Calculated properties

## Li2ZnSi3 [P3m1], (11-20) surface, 4.1 Å film
DFT (PBE) results
electron affinity (EA): 3.6 eV

## Sc2Ge2S5 [P-3m1], 2D sheet, 1 layer
rev-vdW-DF2 results
electron affinity (EA): 5.2 eV

## ordered Sn0.5Ge0.5Se0.5Te0.5 [Pm], 2D sheet, 2 layers
HSE06@PBE results
remark: doubtful
electron affinity (EA): 3.3 eV

## Cs2Au2Br3Cl3 [Fmm2], (110) surface, 8.0 Å film
HSE06@PBE results
remark: doubtful: the k-mesh, or the interpolation on it, may be too coarse
electron affinity (EA): 5.0 eV

## InGa2Al3As6 [Cm], (010) surface, 12.2 Å film
WC results
electron affinity (EA): 4.2 eV

## rutile TiO2 [P42/mnm], (001) surface, 5.9 Å film
DFT (PBE) results
electron affinity (EA): 4.1 eV
observed: TiO2 (rutile, P42/mnm): electron affinity 4 eV (single crystal, derived from Au barrier height, assuming effective mass 9 m0, Au Schottky barrier)

## ordered Ge0.75Sn0.25 [P21/m], (010) surface, 4.1 Å film, hydrogen-capped
vdW-DF2 results
electron affinity (EA): 3.2 eV

## CdPO3, sheet
DFT (PBE) results
electron affinity (EA): 6.3 eV

## Cs2AgGaF6 [Fm-3m], (110) surface, 12.7 Å film
PBE+D3 results
electron affinity (EA): 3.7 eV

## ScInN2 [P3m1], (11-20) surface, 3.5 Å film
DFT (PBEsol) results
electron affinity (EA): 3.0 eV

## rock-salt NaCl [Fm-3m], (001) surface, 5.6 Å film
HSE06@PBE results
electron affinity (EA): 1.5 eV
observed: NaCl (rock salt, Fm-3m): electron affinity 0.5 eV (single crystal, from lowering of Na work function at Na colloids in NaCl, photoconductivity versus photoemission threshold)

## β-trisilicon tetranitride, (0001) surface, 4.4 Å film
DFT-LDA results
electron affinity (EA): 4.8 eV
observed: Si3N4 (amorphous): electron affinity 2 eV

## Sb2STe2 [R3m], 2D sheet, 2 layers
PBE0@PBE results
remark: doubtful
electron affinity (EA): 3.5 eV

## BN [Fmm2], sheet, 2 layers
DFT (PBE) results
electron affinity (EA): 1.6 eV
observed: BN (cubic, F-43m): electron affinity -0.3 eV

## wurtzite zinc(II) sulfide, (10-10) surface, 6.7 Å film
PBE0@PBE results
electron affinity (EA): 3.0 eV
observed: ZnS (phase not stated): electron affinity 3.9 eV (300 K)

## LiOH (anhydrous lithium hydroxide), neutral V(H) in a sheet, 24-atom cell
SCAN results
remark: doubtful
electron affinity (EA): 3.7 eV

## B2 caesium chloride, (110) surface, 14.1 Å film
r2SCAN meta-GGA results
electron affinity (EA): 0.5 eV

## LiAlO2 (lithium metaaluminate) [P41212], (001) surface, 9.4 Å film
PW91 results
electron affinity (EA): 2.5 eV

## Ge2SbInS5 [P3m1], 2D sheet, 2 layers
HSE06@PBE results
remark: doubtful
electron affinity (EA): 4.6 eV

## Na2HgO2 [I4/mmm], (110) surface, 9.8 Å film
PBE+D3(BJ) results
electron affinity (EA): 2.9 eV

## CdAs2O6 (cadmium metaarsenate) [P-31m], (11-20) surface, 4.9 Å film
DFT (PBE) results
electron affinity (EA): 5.3 eV

## ordered Si0.5Ge0.5 [P3m1], (11-20) surface, 8.0 Å film, hydrogen-capped
DFT-LDA results
electron affinity (EA): 3.6 eV

## WSSe [P-3m1], 2D sheet, 1 layer
r2SCAN+D3(BJ) results
remark: doubtful
electron affinity (EA): 4.1 eV

## orthorhombic BaF2 [Pnma], (001) surface, 16.0 Å film
HSE03 results
electron affinity (EA): 0.8 eV

## beta-sodium tetrahydridoborate [P42/nmc], (001) surface, 14.5 Å film
DFT-LDA results
electron affinity (EA): 0.9 eV

## wurtzite AlSb [P63mc], (11-20) surface, 13.0 Å film
r2SCAN meta-GGA results
electron affinity (EA): 3.8 eV
observed: AlSb (zincblende, F-43m): electron affinity 3.65 eV

## In3GaS4 [Cm], sheet, 1 layer
SCAN results
remark: doubtful
electron affinity (EA): 4.5 eV

## Cd4ZnTe5 [Imm2], (100) surface, 4.6 Å film
DFT-LDA results
electron affinity (EA): 3.4 eV

## cubic argentous oxide, (111) surface, 10.9 Å film
HSE06 hybrid DFT results
electron affinity (EA): 4.2 eV

## BiMoN3 [P4mm], 2D sheet, 1 layer
DFT-LDA results
remark: doubtful
electron affinity (EA): 8.4 eV

## ZrTiO4 [P21], (100) surface, 4.8 Å film
DFT-LDA results
electron affinity (EA): 4.8 eV

## Sn2AsPCl2 [Pm], 2D sheet, 2 layers
r2SCAN+D3(BJ) results
remark: doubtful
electron affinity (EA): 4.1 eV